crystal & symmetry & case & theory & result \\
\hline
Al2 As7 Ga5 In1 Sb1 & Pm, monoclinic & ε_[001] = -1%, uniaxial & r²SCAN & longest center-to-vertex distance in the Ga coordination polyhedron 2.506 angstrom; mean ε$_{trans}$ 0.204 % \\
Cu2 Ga1 Ni3 & Cmmm, orthorhombic & - & r²SCAN & longest center-to-vertex distance in the Ga coordination polyhedron 2.613 angstrom \\
LiAgCu4Ga2S8 & Amm2 & -2% biaxial strain in the (010) plane & r²SCAN & longest center-to-vertex distance in the Ga coordination polyhedron 2.294 angstrom; out-of-plane strain ε$_{⊥}$ for the (010) orientation 2.095 % \\
Ga1 N3 Sc2 & Cmcm, orthorhombic & under biaxial strain of +1.5% in the (100) plane & r²SCAN & longest center-to-vertex distance in the Ga coordination polyhedron 2.288 angstrom; out-of-plane strain ε$_{⊥}$ for the (100) orientation -1.521 % \\